Relaxed structures from a DFT study of Ir(cyclo[CCHCHCHCH])(CH2CHCHCH2) adsorbed on Ir(100)

They can include metastable forms and reference structures, such as a clean host or a free molecule. Learned potentials proposed many of the starting structures, and made any amorphous part.

A slab (C9H10Ir126), relaxed in rev-vdW-DF2 with the first 75 atoms held:
145
Lattice="13.643 0 0 0 13.643 0 0 0 25" pbc="T T F"
Ir 0 0 6
Ir 2.729 0 6
Ir 5.457 0 6
Ir 8.186 0 6
Ir 10.914 0 6
Ir 0 2.729 6
Ir 2.729 2.729 6
Ir 5.457 2.729 6
Ir 8.186 2.729 6
Ir 10.914 2.729 6
Ir 0 5.457 6
Ir 2.729 5.457 6
Ir 5.457 5.457 6
Ir 8.186 5.457 6
Ir 10.914 5.457 6
Ir 0 8.186 6
Ir 2.729 8.186 6
Ir 5.457 8.186 6
Ir 8.186 8.186 6
Ir 10.914 8.186 6
Ir 0 10.914 6
Ir 2.729 10.914 6
Ir 5.457 10.914 6
Ir 8.186 10.914 6
Ir 10.914 10.914 6
Ir 1.364 1.364 7.929
Ir 4.093 1.364 7.929
Ir 6.822 1.364 7.929
Ir 9.55 1.364 7.929
Ir 12.279 1.364 7.929
Ir 1.364 4.093 7.929
Ir 4.093 4.093 7.929
Ir 6.822 4.093 7.929
Ir 9.55 4.093 7.929
Ir 12.279 4.093 7.929
Ir 1.364 6.822 7.929
Ir 4.093 6.822 7.929
Ir 6.822 6.822 7.929
Ir 9.55 6.822 7.929
Ir 12.279 6.822 7.929
Ir 1.364 9.55 7.929
Ir 4.093 9.55 7.929
Ir 6.822 9.55 7.929
Ir 9.55 9.55 7.929
Ir 12.279 9.55 7.929
Ir 1.364 12.279 7.929
Ir 4.093 12.279 7.929
Ir 6.822 12.279 7.929
Ir 9.55 12.279 7.929
Ir 12.279 12.279 7.929
Ir 0 0 9.859
Ir 2.729 0 9.859
Ir 5.457 0 9.859
Ir 8.186 0 9.859
Ir 10.914 0 9.859
Ir 0 2.729 9.859
Ir 2.729 2.729 9.859
Ir 5.457 2.729 9.859
Ir 8.186 2.729 9.859
Ir 10.914 2.729 9.859
Ir 0 5.457 9.859
Ir 2.729 5.457 9.859
Ir 5.457 5.457 9.859
Ir 8.186 5.457 9.859
Ir 10.914 5.457 9.859
Ir 0 8.186 9.859
Ir 2.729 8.186 9.859
Ir 5.457 8.186 9.859
Ir 8.186 8.186 9.859
Ir 10.914 8.186 9.859
Ir 0 10.914 9.859
Ir 2.729 10.914 9.859
Ir 5.457 10.914 9.859
Ir 8.186 10.914 9.859
Ir 10.914 10.914 9.859
Ir 1.368 1.379 11.831
Ir 4.072 1.387 11.806
Ir 6.83 1.38 11.789
Ir 9.554 1.364 11.822
Ir 12.278 1.377 11.826
Ir 1.359 4.1 11.812
Ir 4.08 4.08 11.835
Ir 6.805 4.083 11.824
Ir 9.544 4.092 11.81
Ir 12.276 4.093 11.824
Ir 1.361 6.834 11.8
Ir 4.092 6.826 11.805
Ir 6.82 6.819 11.806
Ir 9.55 6.824 11.802
Ir 12.274 6.827 11.804
Ir 1.365 9.553 11.804
Ir 4.11 9.556 11.828
Ir 6.833 9.552 11.841
Ir 9.545 9.557 11.833
Ir 12.273 9.551 11.808
Ir 6.849 12.247 11.761
Ir 1.373 12.287 11.815
Ir 4.082 12.26 11.796
Ir 9.55 12.271 11.826
Ir 12.281 12.284 11.805
Ir 5.494 13.587 13.533
Ir 10.933 0 13.635
Ir 8.179 2.742 13.631
Ir 10.896 2.733 13.636
Ir 2.72 5.486 13.62
Ir 5.451 5.452 13.63
Ir 8.185 5.461 13.63
Ir 10.908 5.461 13.629
Ir 13.638 5.486 13.616
Ir -0.001 8.195 13.627
Ir 2.726 8.19 13.629
Ir 5.458 8.152 13.634
Ir 8.19 8.161 13.637
Ir 10.914 8.184 13.631
Ir 2.698 10.913 13.625
Ir 10.936 10.92 13.636
Ir 13.639 10.915 13.627
Ir 0 13.633 13.627
Ir 8.164 0.006 13.659
Ir 0.005 2.748 13.689
Ir 5.455 2.734 13.701
Ir 5.419 10.888 13.734
Ir 8.195 10.933 13.717
Ir 2.724 13.641 13.672
Ir 2.673 2.766 13.786
Ir 4.336 1.203 15.436
C 5.774 13.322 15.582
C 7.293 13.275 15.62
C 7.699 11.831 15.706
C 5.33 11.905 15.738
C 0.512 2.876 15.76
C 6.471 11.038 15.813
C 1.999 2.889 15.896
H 0.043 3.807 16.112
H 4.347 11.644 16.133
H 7.816 0.366 16.246
H 0.037 2 16.225
H 2.423 3.865 16.174
H 6.457 10.034 16.235
H 8.577 11.565 16.302
C 2.619 1.752 16.601
H 1.976 0.868 16.699
C 3.805 1.806 17.405
H 4.277 2.772 17.616
H 3.95 1.046 18.176

A slab (C9H10Ir126), relaxed in rev-vdW-DF2 with the first 75 atoms held:
145
Lattice="13.643 0 0 0 13.643 0 0 0 25" pbc="T T F"
Ir 0 0 6
Ir 2.729 0 6
Ir 5.457 0 6
Ir 8.186 0 6
Ir 10.914 0 6
Ir 0 2.729 6
Ir 2.729 2.729 6
Ir 5.457 2.729 6
Ir 8.186 2.729 6
Ir 10.914 2.729 6
Ir 0 5.457 6
Ir 2.729 5.457 6
Ir 5.457 5.457 6
Ir 8.186 5.457 6
Ir 10.914 5.457 6
Ir 0 8.186 6
Ir 2.729 8.186 6
Ir 5.457 8.186 6
Ir 8.186 8.186 6
Ir 10.914 8.186 6
Ir 0 10.914 6
Ir 2.729 10.914 6
Ir 5.457 10.914 6
Ir 8.186 10.914 6
Ir 10.914 10.914 6
Ir 1.364 1.364 7.929
Ir 4.093 1.364 7.929
Ir 6.822 1.364 7.929
Ir 9.55 1.364 7.929
Ir 12.279 1.364 7.929
Ir 1.364 4.093 7.929
Ir 4.093 4.093 7.929
Ir 6.822 4.093 7.929
Ir 9.55 4.093 7.929
Ir 12.279 4.093 7.929
Ir 1.364 6.822 7.929
Ir 4.093 6.822 7.929
Ir 6.822 6.822 7.929
Ir 9.55 6.822 7.929
Ir 12.279 6.822 7.929
Ir 1.364 9.55 7.929
Ir 4.093 9.55 7.929
Ir 6.822 9.55 7.929
Ir 9.55 9.55 7.929
Ir 12.279 9.55 7.929
Ir 1.364 12.279 7.929
Ir 4.093 12.279 7.929
Ir 6.822 12.279 7.929
Ir 9.55 12.279 7.929
Ir 12.279 12.279 7.929
Ir 0 0 9.859
Ir 2.729 0 9.859
Ir 5.457 0 9.859
Ir 8.186 0 9.859
Ir 10.914 0 9.859
Ir 0 2.729 9.859
Ir 2.729 2.729 9.859
Ir 5.457 2.729 9.859
Ir 8.186 2.729 9.859
Ir 10.914 2.729 9.859
Ir 0 5.457 9.859
Ir 2.729 5.457 9.859
Ir 5.457 5.457 9.859
Ir 8.186 5.457 9.859
Ir 10.914 5.457 9.859
Ir 0 8.186 9.859
Ir 2.729 8.186 9.859
Ir 5.457 8.186 9.859
Ir 8.186 8.186 9.859
Ir 10.914 8.186 9.859
Ir 0 10.914 9.859
Ir 2.729 10.914 9.859
Ir 5.457 10.914 9.859
Ir 8.186 10.914 9.859
Ir 10.914 10.914 9.859
Ir 1.371 1.369 11.806
Ir 4.096 1.365 11.798
Ir 6.819 1.358 11.802
Ir 9.54 1.357 11.804
Ir 12.272 1.356 11.802
Ir 1.357 4.105 11.835
Ir 4.091 4.095 11.801
Ir 6.817 4.091 11.802
Ir 9.548 4.088 11.818
Ir 12.275 4.096 11.816
Ir 4.099 6.823 11.806
Ir 6.825 6.82 11.81
Ir 9.566 6.805 11.829
Ir 1.365 9.544 11.81
Ir 9.544 9.545 11.789
Ir 12.284 9.538 11.827
Ir 4.108 9.551 11.797
Ir 6.819 9.551 11.801
Ir 1.371 12.282 11.804
Ir 4.101 12.284 11.797
Ir 6.821 12.277 11.807
Ir 9.545 12.273 11.796
Ir 12.282 12.274 11.811
Ir 1.341 6.827 11.851
Ir 12.284 6.823 11.852
Ir 0.005 0 13.61
Ir 2.734 0.007 13.624
Ir 5.456 0 13.626
Ir 2.752 2.724 13.627
Ir 5.455 2.726 13.624
Ir 8.158 2.718 13.624
Ir 8.165 5.446 13.625
Ir 2.747 5.456 13.629
Ir 5.455 5.455 13.626
Ir 2.765 8.194 13.623
Ir 5.465 8.186 13.625
Ir 8.185 8.19 13.621
Ir 2.764 10.927 13.604
Ir 5.465 10.916 13.625
Ir 8.185 10.912 13.624
Ir 10.892 10.907 13.615
Ir 8.184 13.639 13.626
Ir 10.906 13.612 13.615
Ir 10.898 2.663 13.66
Ir 13.641 2.68 13.662
Ir 10.837 8.238 13.693
Ir 0.02 10.948 13.652
Ir 0.03 5.435 13.752
Ir 10.869 5.423 13.783
Ir 0.138 8.33 13.855
Ir 12.236 7.019 15.416
C 11.488 2.795 15.709
C 12.984 2.849 15.687
C 13.363 4.278 15.716
C 0.279 10.757 15.737
C 10.998 4.182 15.784
C 12.134 5.07 15.79
C 0.27 9.286 15.915
H 1.231 11.231 16.016
H 10.014 4.435 16.18
H 0.638 4.593 16.216
H 1.236 8.848 16.204
H 13.074 11.273 16.208
H 10.984 2.004 16.272
H 13.549 2.124 16.281
C 12.75 8.711 16.608
H 11.881 9.369 16.726
C 12.822 7.51 17.393
H 0.158 7.071 17.618
H 12.055 7.323 18.149

A slab (C9H10Ir126), relaxed in rev-vdW-DF2 with the first 75 atoms held:
145
Lattice="13.643 0 0 0 13.643 0 0 0 25" pbc="T T F"
Ir 0 0 6
Ir 2.729 0 6
Ir 5.457 0 6
Ir 8.186 0 6
Ir 10.914 0 6
Ir 0 2.729 6
Ir 2.729 2.729 6
Ir 5.457 2.729 6
Ir 8.186 2.729 6
Ir 10.914 2.729 6
Ir 0 5.457 6
Ir 2.729 5.457 6
Ir 5.457 5.457 6
Ir 8.186 5.457 6
Ir 10.914 5.457 6
Ir 0 8.186 6
Ir 2.729 8.186 6
Ir 5.457 8.186 6
Ir 8.186 8.186 6
Ir 10.914 8.186 6
Ir 0 10.914 6
Ir 2.729 10.914 6
Ir 5.457 10.914 6
Ir 8.186 10.914 6
Ir 10.914 10.914 6
Ir 1.364 1.364 7.929
Ir 4.093 1.364 7.929
Ir 6.822 1.364 7.929
Ir 9.55 1.364 7.929
Ir 12.279 1.364 7.929
Ir 1.364 4.093 7.929
Ir 4.093 4.093 7.929
Ir 6.822 4.093 7.929
Ir 9.55 4.093 7.929
Ir 12.279 4.093 7.929
Ir 1.364 6.822 7.929
Ir 4.093 6.822 7.929
Ir 6.822 6.822 7.929
Ir 9.55 6.822 7.929
Ir 12.279 6.822 7.929
Ir 1.364 9.55 7.929
Ir 4.093 9.55 7.929
Ir 6.822 9.55 7.929
Ir 9.55 9.55 7.929
Ir 12.279 9.55 7.929
Ir 1.364 12.279 7.929
Ir 4.093 12.279 7.929
Ir 6.822 12.279 7.929
Ir 9.55 12.279 7.929
Ir 12.279 12.279 7.929
Ir 0 0 9.859
Ir 2.729 0 9.859
Ir 5.457 0 9.859
Ir 8.186 0 9.859
Ir 10.914 0 9.859
Ir 0 2.729 9.859
Ir 2.729 2.729 9.859
Ir 5.457 2.729 9.859
Ir 8.186 2.729 9.859
Ir 10.914 2.729 9.859
Ir 0 5.457 9.859
Ir 2.729 5.457 9.859
Ir 5.457 5.457 9.859
Ir 8.186 5.457 9.859
Ir 10.914 5.457 9.859
Ir 0 8.186 9.859
Ir 2.729 8.186 9.859
Ir 5.457 8.186 9.859
Ir 8.186 8.186 9.859
Ir 10.914 8.186 9.859
Ir 0 10.914 9.859
Ir 2.729 10.914 9.859
Ir 5.457 10.914 9.859
Ir 8.186 10.914 9.859
Ir 10.914 10.914 9.859
Ir 1.372 1.358 11.8
Ir 4.095 1.362 11.808
Ir 6.825 1.366 11.806
Ir 9.555 1.361 11.806
Ir 12.286 1.358 11.804
Ir 1.372 4.087 11.803
Ir 4.096 4.093 11.806
Ir 6.832 4.099 11.816
Ir 9.565 4.102 11.835
Ir 12.28 4.095 11.825
Ir 1.368 6.816 11.805
Ir 4.101 6.837 11.827
Ir 6.812 6.807 11.799
Ir 9.58 6.791 11.809
Ir 12.263 6.811 11.838
Ir 1.363 9.55 11.803
Ir 12.268 9.536 11.821
Ir 4.095 9.561 11.841
Ir 6.793 9.566 11.774
Ir 9.565 9.557 11.787
Ir 1.364 12.28 11.805
Ir 4.098 12.274 11.829
Ir 6.815 12.276 11.827
Ir 9.549 12.28 11.822
Ir 12.279 12.273 11.81
Ir 8.15 8.202 13.542
Ir 2.728 -0.001 13.63
Ir 5.46 0.019 13.635
Ir 8.187 0.019 13.634
Ir 0.016 2.717 13.62
Ir 2.733 2.726 13.628
Ir 5.458 2.724 13.628
Ir 8.186 2.726 13.631
Ir 10.918 2.693 13.621
Ir 5.459 5.427 13.626
Ir 0.032 5.454 13.618
Ir 2.737 5.453 13.629
Ir 0.003 8.186 13.631
Ir 2.693 8.185 13.631
Ir 0.004 10.913 13.63
Ir 2.703 10.919 13.637
Ir 10.928 10.911 13.628
Ir 0.003 13.641 13.629
Ir 10.917 13.634 13.628
Ir 8.181 5.455 13.681
Ir 5.426 8.144 13.734
Ir 10.941 8.202 13.693
Ir 5.473 10.927 13.715
Ir 8.189 10.888 13.657
Ir 10.936 5.422 13.808
Ir 9.379 7.173 15.549
C 7.789 8.541 15.542
C 7.756 10.053 15.611
C 6.381 8.086 15.736
C 6.313 10.459 15.709
C 11.415 4.779 15.817
C 5.521 9.233 15.82
H 11.306 3.687 15.92
H 12.467 5.053 15.997
H 6.131 7.109 16.151
H 4.51 9.219 16.227
H 8.489 10.557 16.256
H 6.048 11.338 16.304
C 10.464 5.54 16.629
H 11.778 7.261 16.962
H 9.609 4.997 17.053
C 10.784 6.837 17.13
C 9.7 7.631 17.614
H 9.887 8.674 17.878
H 8.885 7.156 18.173

A slab (C9H10Ir126), relaxed in rev-vdW-DF2 with the first 75 atoms held:
145
Lattice="13.643 0 0 0 13.643 0 0 0 25" pbc="T T F"
Ir 0 0 6
Ir 2.729 0 6
Ir 5.457 0 6
Ir 8.186 0 6
Ir 10.914 0 6
Ir 0 2.729 6
Ir 2.729 2.729 6
Ir 5.457 2.729 6
Ir 8.186 2.729 6
Ir 10.914 2.729 6
Ir 0 5.457 6
Ir 2.729 5.457 6
Ir 5.457 5.457 6
Ir 8.186 5.457 6
Ir 10.914 5.457 6
Ir 0 8.186 6
Ir 2.729 8.186 6
Ir 5.457 8.186 6
Ir 8.186 8.186 6
Ir 10.914 8.186 6
Ir 0 10.914 6
Ir 2.729 10.914 6
Ir 5.457 10.914 6
Ir 8.186 10.914 6
Ir 10.914 10.914 6
Ir 1.364 1.364 7.929
Ir 4.093 1.364 7.929
Ir 6.822 1.364 7.929
Ir 9.55 1.364 7.929
Ir 12.279 1.364 7.929
Ir 1.364 4.093 7.929
Ir 4.093 4.093 7.929
Ir 6.822 4.093 7.929
Ir 9.55 4.093 7.929
Ir 12.279 4.093 7.929
Ir 1.364 6.822 7.929
Ir 4.093 6.822 7.929
Ir 6.822 6.822 7.929
Ir 9.55 6.822 7.929
Ir 12.279 6.822 7.929
Ir 1.364 9.55 7.929
Ir 4.093 9.55 7.929
Ir 6.822 9.55 7.929
Ir 9.55 9.55 7.929
Ir 12.279 9.55 7.929
Ir 1.364 12.279 7.929
Ir 4.093 12.279 7.929
Ir 6.822 12.279 7.929
Ir 9.55 12.279 7.929
Ir 12.279 12.279 7.929
Ir 0 0 9.859
Ir 2.729 0 9.859
Ir 5.457 0 9.859
Ir 8.186 0 9.859
Ir 10.914 0 9.859
Ir 0 2.729 9.859
Ir 2.729 2.729 9.859
Ir 5.457 2.729 9.859
Ir 8.186 2.729 9.859
Ir 10.914 2.729 9.859
Ir 0 5.457 9.859
Ir 2.729 5.457 9.859
Ir 5.457 5.457 9.859
Ir 8.186 5.457 9.859
Ir 10.914 5.457 9.859
Ir 0 8.186 9.859
Ir 2.729 8.186 9.859
Ir 5.457 8.186 9.859
Ir 8.186 8.186 9.859
Ir 10.914 8.186 9.859
Ir 0 10.914 9.859
Ir 2.729 10.914 9.859
Ir 5.457 10.914 9.859
Ir 8.186 10.914 9.859
Ir 10.914 10.914 9.859
Ir 4.061 1.336 11.761
Ir 1.367 1.353 11.841
Ir 6.837 1.356 11.789
Ir 9.541 1.381 11.824
Ir 12.276 1.365 11.806
Ir 1.37 4.076 11.828
Ir 4.074 4.104 11.795
Ir 6.844 4.114 11.806
Ir 9.537 4.106 11.835
Ir 12.283 4.094 11.805
Ir 1.368 6.821 11.804
Ir 4.101 6.813 11.815
Ir 6.836 6.818 11.831
Ir 9.557 6.827 11.812
Ir 12.291 6.824 11.8
Ir 4.098 9.547 11.805
Ir 1.365 9.555 11.807
Ir 6.834 9.55 11.826
Ir 9.55 9.553 11.824
Ir 12.284 9.555 11.804
Ir 1.372 12.284 11.833
Ir 4.085 12.278 11.826
Ir 6.821 12.274 11.822
Ir 9.55 12.285 11.81
Ir 12.281 12.278 11.802
Ir 5.401 2.691 13.533
Ir 8.199 0.007 13.63
Ir 10.918 0.001 13.63
Ir 10.909 2.735 13.63
Ir 13.609 2.728 13.634
Ir 0.004 5.46 13.629
Ir 2.727 5.487 13.625
Ir 10.943 5.466 13.62
Ir 0.009 8.187 13.627
Ir 2.729 8.19 13.627
Ir 5.447 8.186 13.627
Ir 10.943 8.191 13.616
Ir 2.734 10.892 13.636
Ir 5.458 10.895 13.635
Ir 8.19 10.933 13.636
Ir 10.919 10.921 13.629
Ir 13.641 10.915 13.631
Ir 13.618 13.639 13.637
Ir 5.465 0.021 13.659
Ir 8.191 2.731 13.701
Ir 2.704 2.767 13.731
Ir 5.455 5.462 13.672
Ir 8.205 8.181 13.689
Ir 2.747 13.632 13.718
Ir 8.223 5.513 13.786
Ir 6.658 3.851 15.436
C 5.102 0.891 15.622
C 5.136 2.409 15.582
C 3.664 0.472 15.708
C 3.714 2.841 15.735
C 2.858 1.689 15.811
C 8.331 7.674 15.76
C 8.345 6.188 15.896
H 3.443 3.818 16.138
H 9.26 8.143 16.113
H 5.844 0.373 16.243
H 1.853 1.694 16.23
H 9.321 5.763 16.174
H 7.453 8.148 16.223
H 3.405 13.23 16.297
C 7.208 5.567 16.601
H 6.324 6.211 16.7
C 7.263 4.381 17.404
H 8.23 3.91 17.614
H 6.504 4.234 18.176
